Simulation summary

| compound | symmetry | method | bulk modulus K [GPa] |
|---|---|---|---|
| BaMgSi$_{2}$Zn | I-4m2 | r2SCAN | 59 |